crystal  system  functional  remark  result
pristine rhodium (111) substrate  O atom (bonded to H and C, and to Rh of the surface) of intact adsorbed EtOH, coverage 1.01 per nm²  r²SCAN+rVV10  -  bond length O-H 0.97 Å; bond length O-C 1.45 Å; bond length O-Rh (to the surface) 2.23 Å; height above the adsorbate-free surface's top heavy atom 2.3 Å
am-SiO₂ with a surface OH concentration of 4.1 per nm²  O atom (in C4H11O2Si; bonded to C and Si) of the adsorbed product of the step O-Si(nPr)(OMe)2* + H2O → O-Si(nPr)(OH)(OMe)* + MeOH (earlier: Si(nPr)(OMe)3 binds at O-H and loses OMe as MeOH), coverage 0.69 per nm²  r²SCAN on r²SCAN+rVV10 geometries  one small patch, and a learned potential made the glass; the surface is metastable, as it has a lower form; the product may have lower forms  Bader charge of O (ground state) -1.39 e; Bader charge of O (with the core hole, counting its charge) -0.77 e; adsorbate's gain of Bader electrons with the core hole (which overstates the charge transfer) 0.09
wurtzite Al0.75Sc0.25N with Be on 6.25% of the cation sites and compensating vacancies on 2.08% of the N sites  stress-free, one quasi-random Al33Sc12Be3N47 cell  DFT-HSE06  the same calculation in r2SCAN+rVV10 missed its lab check  optical permittivity perpendicular to c 4.58; optical permittivity along c 4.79
near-interfacial V_O defect with one S atom added, a-SiO₂ on a-InGaZnO₄  1.3 Å into the amorphous InGaZnO4 from interface 1  HISS  one site in one model; a lower structure may be missing; includes a wider rearrangement of the stack; not checked against measurements  binding energy (positive if bound) relative to a free S atom (charge +2 before and after) 2.03 eV; binding energy (positive if bound) relative to a free S atom (Fermi level at the VBM of amorphous InGaZnO4) 6.23 eV; binding energy (positive if bound) relative to a free S atom (Fermi level at mid-gap of amorphous InGaZnO4) 2.67 eV